When a Si atom (bonded to 2 O at 1.63 Å, 1 S at 2.12 Å and 1 Si at 2.31 Å; bonded to the added S; 0.1 Å into the Si from the interface) at a regular Si-Si bond with added S (charge 0; 1.5 Å into the Si from the interface) in a stack of Si(001) with an overlayer of SiO<sub>2</sub> (model 3) is calculated with PBEsol ΔSCF on HSE06 geometries (remark: atoms' shifts narrowly missed their lab check; one small model of the interface; the frozen core made Si's shifts 12% too large in test molecules), the Si 2p XPS chemical shift from the mean binding energy inside the defect-free silicon is 2.13 eV, the initial-state (IS) core-level shift ΔE<sub>IS</sub> of Si 2p, with the mean binding energy inside the defect-free silicon taken as zero is 1.29 eV and the final-state component of the Si 2p CLS (vs. defect-free Si interior average) is 0.84 eV.